| formula | symmetry | case | functional | remark | result |
|---|---|---|---|---|---|
| V3Cr5 | Im-3m | neutral V-on-Cr antisite (next to 2 Cr and 6 V), 32-atom cell, Cr-rich | OFR2 | doubtful: it includes the strain energy of another functional's geometry | defect formation energy 0.21 eV |
| sodalite-type Mg4N12P6S | - | - | HISS | - | computed widest gap near the Fermi level 7.122 eV; computed gap between filled and empty levels 7.122 eV |
| Be2GeP4Sn | No. 82 | (100) face, t_film = 13.2 Å | r²SCAN | - | mean distance to the nearest neighbour 2.220 Å; distance between the film's outermost nuclei 12.44 Å; shortest distance between two atoms 2.101 Å |
| FeLuO3 orthoferrite | - | (100) face, t_film = 5.5 Å | GGA-PBEsol | - | net moment 0.62 μB/atom |
| CsFH | No. 12 | Ba substituting for Cs (BaCs), substituted fraction x = 1/8 | SOGGA | - | substitution energy -0.51 eV |
| Al4AsGaP4 | No. 8 | - | PET-OMat-S (machine-learned potential) | - | volume 21.4 Å³/atom |
| BrCl3I4Zr4 | No. 1 | - | HSE06+D3(BJ) | - | computed band gap 0.75 eV |
| LuO4Ta | No. 13 | Ir substituting for Lu (IrLu), substituted fraction x = 1/4 | GGA-PBEsol | - | substitution energy 8.99 eV |
| CoGaMo | No. 107 | neutral Ga vacancy defect (VGa), 27-atom simulation cell | HISS | - | density of states within about 0.4 eV of the Fermi level 0.297 states/eV per atom; spin polarisation near the Fermi level -23.51 %; largest spin moment on one atom 1.859 μB |
| Ag4HgGe2S7 | Cc | Cu substituting for Ag (site 2 of 4), 1 in 8 | OFR2 | doubtful: it includes the strain energy of another functional's geometry | substitution energy -0.28 eV |
| NbNi8 | I4/mmm | (100) surface, 7.5 Å film | r²SCAN | - | net moment 0.42 μB/atom |
| Au2BrI | - | Cl substituting for I (ClI) in a sheet, substituted fraction x = 1/9 | vdW-DF-cx | doubtful | ionization energy 4.77 eV |
| AsIn7Sb6 | No. 160 | neutral In vacancy defect (VIn) (site 7 of 7), 42-atom cell, chemical potentials of the pure elements | SevenNet-0 (machine-learned potential) | - | defect formation energy 1.54 eV |
| Mo2NbReS8 | No. 44 | neutral S interstitial (S(i)), 24-atom cell, chemical potentials of the pure elements | MS0 | doubtful: it includes the strain energy of another functional's geometry | defect formation energy 3.02 eV |
| AuCu8Ni2 | No. 12 | (001) face, t_film = 5.5 Å | r²SCAN | - | work function 4.48 eV |
| BeMnTe2 | No. 8 | - | HSE | not the ground state | shear modulus (Hill average) 22.41 GPa; Young's modulus (Hill average) 58.28 GPa; largest spin moment on one atom 4.663 μB; Poisson's ratio (Hill average) 0.300; longitudinal speed of sound in a polycrystal 4.008 km/s; transverse speed of sound in a polycrystal 2.142 km/s |
| GaMoO4 | No. 109 | neutral Mo-on-Ga antisite (MoGa), 36-atom cell, chemical potentials of the pure elements | GGA-PBEsol | doubtful | defect formation energy -0.09 eV |
| Cd2S3SeZn2 | No. 160 | (11-20) face, t_film = 4.0 Å | HSE | - | ionization energy 6.61 eV |
| In3Sn | No. 139 | - | MACE-MPA-0 (machine-learned potential) | doubtful: it relaxed to a cell whose proportions differ from the given one's by over 8%; without LO-TO splitting | top optical phonon 105 cm-1 |
| zircon-type GdO4V | - | Se substituting for O (Se(O)), substituted fraction x = 1/24 | B3LYP | - | computed widest gap near the Fermi level 3.380 eV; computed gap between filled and empty levels 3.380 eV; net spin moment of the cell 42 μB; largest spin moment on one atom 6.946 μB |
| AgIrMoW | No. 25 | neutral Mo-on-W antisite (MoW) (next to 6 Ag, 2 Ir and 4 W), 32-atom simulation cell | GGA-PBEsol | - | density of states within about 0.4 eV of the Fermi level 0.740 states/eV per atom |
| Ag3GeS4 | No. 31 | neutral Ge vacancy defect (VGe), 32-atom simulation cell | r²SCAN | - | density of states within about 0.4 eV of the Fermi level 0.460 states/eV per atom |
| InPt9Sn2 | No. 123 | neutral Sn vacancy defect (VSn), 24-atom cell, chemical potentials of the pure elements | GGA-PBEsol | - | defect formation energy 3.14 eV |
| VNi2Al | P4/mmm | (110) surface, 3.7 Å film | GGA-PBEsol | - | net moment 0.19 μB/atom |